With PET-OMat-S (machine-learned potential), we obtain for a (101̄0) slab of Mo₂Ni₃P (No. 194) (4.1 Å thin film) a surface energy of 2.35 J/m².
Calculations on the (0001) surface of α-Ga2O3 (R-3c) (6.7 Å film) with PET-OMAD-S (machine-learned potential) yield a surface energy of 1.01 J/m².
With rev-vdW-DF2, we obtain for a (110) slab of HfN₃Zr₂ (No. 139) (4.6 Å thin film) (remark: doubtful: it includes the strain energy of another functional's geometry) a surface energy of 1.82 J/m².
With r²SCAN, we obtain for the (100) surface of PdNiGe (P4/nmm) (5.4 Å film) (remark: doubtful: it includes the strain energy of another functional's geometry) a surface energy of 1.66 J/m².
With r²SCAN, we obtain for the (110) surface of SnSeS (Imma) (13.5 Å film) a surface energy of 0.33 J/m².
Calculations on a (001) slab of rock salt NTi (No. 225) (17.0 Å thin film) with AM05 (remark: doubtful: it includes the strain energy of another functional's geometry) yield a surface energy of 1.52 J/m².
When W (Im-3m) is measured, the mean surface energy is 2.9 J/m² (crystal-vapor). Calculations on a (110) slab of W (No. 229) (8.9 Å thin film) with SCAN (remark: doubtful: it includes the strain energy of another functional's geometry) yield a surface energy of 3.54 J/m².
With r²SCAN, we obtain for a (010) slab of NiSi (No. 59) (9.8 Å thin film) a surface energy of 1.79 J/m².
Calculations on a (110) slab of L10 FeNi (No. 123) (5.2 Å thin film) with r²SCAN yield a surface energy of 2.57 J/m².
Calculations on a (110) slab of chalcopyrite As₂SnZn (6.2 Å thin film) with PBEsol yield a surface energy of 0.67 J/m².
With rigid-ion Morse (force field), we obtain for a (112̄0) slab of MgO₂Zn (No. 156) (8.2 Å thin film) a surface energy of 1.27 J/m².
Calculations on a (112̄0) slab of Al₂Co (No. 164) (6.9 Å thin film) with PET-OMat-S (machine-learned potential) yield a surface energy of 1.52 J/m².
With revTPSS, we obtain for a (0001) slab of As₂Cd₂Sr (No. 164) (7.3 Å thin film) (remark: doubtful: it includes the strain energy of another functional's geometry) a surface energy of 0.51 J/m².
Calculations on a (010) slab of Ca₂GeSn (No. 38) (7.1 Å thin film) with PBE yield a surface energy of 0.82 J/m².
With PBEsol+D3(BJ), we obtain for the (11-20) surface of K4SeTe (R-3m) (5.6 Å film) (remark: doubtful: it includes the strain energy of another functional's geometry) a surface energy of 0.34 J/m².
With r²SCAN, we obtain for the (010) surface of NiAl3 (C2/m) (8.3 Å film) (remark: doubtful: it includes the strain energy of another functional's geometry) a surface energy of 1.24 J/m².
Calculations on a (101̄0) slab of AuCuSb₂ (No. 164) (15.1 Å thin film) with PBEsol (remark: doubtful: it includes the strain energy of another functional's geometry) yield a surface energy of 0.61 J/m².
With LDA, we obtain for a (001) slab of rock salt PbTe (9.8 Å thin film) (remark: doubtful: it includes the strain energy of another functional's geometry) a surface energy of 0.33 J/m².
With LDA, we obtain for a (0001) slab of InO₃Sc (No. 148) (19.4 Å thin film) (remark: doubtful: it includes the strain energy of another functional's geometry) a surface energy of 1.32 J/m².
With PBE+D4, we obtain for a (010) slab of CdMgO₄Zn₂ (No. 38) (8.0 Å thin film) (remark: doubtful: it includes the strain energy of another functional's geometry) a surface energy of 2.17 J/m².
Calculations on a (100) slab of Ca₂GePd₂ (No. 43) (7.4 Å thin film) with PBEsol yield a surface energy of 1.22 J/m².
With PET-MAD-S 1.6 (machine-learned potential), we obtain for a (001) slab of AlO₄P (No. 4) (4.5 Å thin film) a surface energy of 0.55 J/m².
With revPBE+D3(BJ), we obtain for a (110) slab of chalcopyrite-type Sb₂SnZn (6.7 Å thin film) (remark: doubtful: it includes the strain energy of another functional's geometry) a surface energy of 0.72 J/m².
With PBE, we obtain for a (100) slab of O₃RuSr (No. 62) (8.2 Å thin film) (remark: doubtful: it includes the strain energy of another functional's geometry) a surface energy of 1.05 J/m².
With PET-OMat-S (machine-learned potential), we obtain for a (001) slab of rock salt NiO (8.4 Å thin film) (remark: not the ground state) a surface energy of 0.92 J/m².
With PBEsol, we obtain for a (001) slab of monoclinic Ag₂CO₃ (14.8 Å thin film) a surface energy of 0.41 J/m².
Calculations on a (110) slab of anatase-type O₂Sn (4.3 Å thin film) with CHGNet 0.3.0 (machine-learned potential) yield a surface energy of 1.17 J/m².
With rev-vdW-DF2, we obtain for a (100) slab of CGe₂Si₃ (No. 119) (3.6 Å thin film) (remark: doubtful: it includes the strain energy of another functional's geometry) a surface energy of 0.95 J/m².
Calculations on a (101̄0) slab of Mg₂Sc (No. 194) (11.1 Å thin film) with r²SCAN yield a surface energy of 0.92 J/m².
Calculations on the (10-10) surface of PtCuSn2 (P-3m1) (7.1 Å film) with PET-OMAD-S (machine-learned potential) yield a surface energy of 0.95 J/m².
With vdW-DF-cx, we obtain for a (001) slab of B19 IrMo (14.4 Å thin film) (remark: doubtful: it includes the strain energy of another functional's geometry) a surface energy of 3.15 J/m².
With SevenNet-l3i5 (machine-learned potential), we obtain for a (010) slab of MoP₂Ti (No. 44) (5.0 Å thin film) a surface energy of 2.07 J/m².